At the PBEsol level, HInPRb (P6₃mc) shows an elastic stiffness constant C13 of 17.39 GPa, an elastic stiffness constant C33 of 38.45 GPa, an elastic stiffness constant C44 of 21.46 GPa, a Poisson's ratio νH in the Hill approximation of 0.236, a longitudinal sound velocity vl (polycrystalline) of 3.893 km s⁻¹ and an isotropic aggregate VS of 2.289 km s⁻¹.
According to PBEsol, CuIn₂Zr (P4/mmm) has an elastic stiffness constant C13 of 74.98 GPa, an elastic stiffness constant C33 of 171.8 GPa, an elastic stiffness constant C44 of 70.68 GPa, a Poisson's ratio νH in the Hill approximation of 0.265, a longitudinal sound velocity vl (polycrystalline) of 4.664 km s⁻¹ and an isotropic aggregate VS of 2.636 km s⁻¹.
According to PBEsol, LiPSr (P4/nmm) has an elastic stiffness constant C13 of 32.11 GPa, an elastic stiffness constant C33 of 62.27 GPa, an elastic stiffness constant C44 of 35.04 GPa, a Poisson's ratio νH in the Hill approximation of 0.215, a longitudinal sound velocity vl (polycrystalline) of 5.298 km s⁻¹ and an isotropic aggregate VS of 3.191 km s⁻¹.
At the PBEsol level, STa (P6̄m2) shows an elastic stiffness constant C13 of 165.6 GPa, an elastic stiffness constant C33 of 381.8 GPa, an elastic stiffness constant C44 of 124.4 GPa, a Poisson's ratio νH in the Hill approximation of 0.297, a longitudinal sound velocity vl (polycrystalline) of 5.465 km s⁻¹ and an isotropic aggregate VS of 2.935 km s⁻¹.
At the HISS level, HfIr₂La (P4/mmm) shows an elastic stiffness constant C13 of 104.2 GPa, an elastic stiffness constant C33 of 338.9 GPa, an elastic stiffness constant C44 of 51.28 GPa, a Poisson's ratio νH in the Hill approximation of 0.304, a longitudinal sound velocity vl (polycrystalline) of 4.157 km s⁻¹ and an isotropic aggregate VS of 2.204 km s⁻¹.
According to PBEsol, Al₇GaSb₈ (P3m1) has an elastic stiffness constant C13 of 26.48 GPa, an elastic stiffness constant C33 of 111.0 GPa, an elastic stiffness constant C44 of 22.82 GPa, a Poisson's ratio νH in the Hill approximation of 0.274, a Vickers hardness predicted by an empirical model of 4.314 GPa and a longitudinal sound velocity vl (polycrystalline) of 4.564 km s⁻¹.
According to HSE06, Co₂GaMg₃ (P4/mmm) (remark: doubtful: it relaxed to a cell whose proportions differ from the given one's by over 8%) has an elastic stiffness constant C13 of 49.71 GPa, an elastic stiffness constant C33 of 84.99 GPa, an elastic stiffness constant C44 of 56.60 GPa, a largest local spin magnetic moment μ_spin of 1.931 μ_B, a Poisson's ratio νH in the Hill approximation of 0.254 and a longitudinal sound velocity vl (polycrystalline) of 5.011 km s⁻¹.
According to rVV10, GeSc₂SiTe₆ (R3) has an elastic stiffness constant C13 of 13.37 GPa, an elastic stiffness constant C33 of 33.72 GPa, an elastic stiffness constant C44 of 10.67 GPa and a Poisson's ratio νH in the Hill approximation of 0.253.